{"compound": "As₂PPt₄Sr₂ (114) surface", "space_group": "I4̄m2, tetragonal", "method": "RPBE", "remark": "on (114), next to Pt", "DFT-RPBE transition state energy for dissociative chemisorption of H₂ [eV]": 0.13, "RPBE dissociative adsorption energy of H₂ (adjacent fragments) [eV]": -0.28}